Task: estimate the HSE06 (partly with r2SCAN force constants) + T-matrix and Boltzmann transport result for interstitial Mg in ZnInGaO4 [R3m] (ordered model, charge +2, no free-carrier scattering, 1e20 defects/cm³) (remark: the same calculation in r2SCAN missed its lab check on dopants that give free carriers; the defect's scattering is probably a little low; the real, disordered material conducts heat much less well).
Answer: mean phonon-defect scattering rate from the force-constant change alone (0.5 THz) 0.027 ns⁻¹, mean phonon-defect scattering rate from the force-constant change alone (1 THz) 0.44 ns⁻¹, mean phonon-defect scattering rate from the force-constant change alone (1.5 THz) 3.1 ns⁻¹ and mean phonon-defect scattering rate from the force-constant change alone (2 THz) 9.3 ns⁻¹

Task: estimate the PBEsol (partly with r2SCAN force constants) + T-matrix and Boltzmann transport result for interstitial N in beta-Ga2O3 [C2/m] (neutral, 1 unpaired electron, 1e20 defects/cm³) (remark: the same calculation in r2SCAN missed its lab check; leaves out scattering by the defect's spin or reorientation).
Answer: mean phonon-defect scattering rate from the force-constant change alone (1.5 THz) 1.5 ns⁻¹, mean phonon-defect scattering rate from the force-constant change alone (2 THz) 5.7 ns⁻¹, mean phonon-defect scattering rate from the force-constant change alone (3 THz) 43 ns⁻¹, mean phonon-defect scattering rate from the force-constant change alone (4 THz) 58 ns⁻¹ and mean phonon-defect scattering rate from the force-constant change alone (6 THz) 70 ns⁻¹

Q: What does HSE06 (partly with r2SCAN force constants) + T-matrix and Boltzmann transport give for F on Se's site in zinc-blende ZnSe [F-43m] (charge +1, F relaxed off the site, no free-carrier scattering, 1e20 defects/cm³) (remark: the same calculation in r2SCAN missed its lab check on dopants that give free carriers; the defect's scattering is probably a little low)?
A: The mean phonon-defect scattering rate from the force-constant change alone (0.5 THz) is 0.53 ns⁻¹, the mean phonon-defect scattering rate from the force-constant change alone (1 THz) is 38 ns⁻¹, the mean phonon-defect scattering rate from the force-constant change alone (1.5 THz) is 81 ns⁻¹, the mean phonon-defect scattering rate from the force-constant change alone (2 THz) is 58 ns⁻¹ and the mean phonon-defect scattering rate from the force-constant change alone (3 THz) is 66 ns⁻¹.

Q: What does HSE06 (partly with r2SCAN force constants) + T-matrix and Boltzmann transport give for an As atom occupying a Zr lattice site in monoclinic zirconium oxide [P2₁/c] (charge -1, no free-carrier scattering, 1e20 defects/cm³) (remark: the same calculation in r2SCAN missed its lab check on dopants that give free carriers; the defect's scattering is probably a little low; the host's anharmonic force constants fit less well than usual)?
A: The mean phonon-defect scattering rate from the force-constant change alone (8 THz) is 120 ns⁻¹.